r2SCAN run on Sn on Ga's site with added H near the interface of amorphous SiO2 on β-Ga2O3(-201), 2.6 Å into the β-Ga2O3 from interface 1 (remark: one site in one model; shallow levels aren't counted; includes a wider rearrangement of the stack) finished: favored defect charge state with the Fermi level at EV of β-Ga2O3 = 2 e, preferred charge state for Fermi level at CBM (β-Ga2O3) = 0.00 e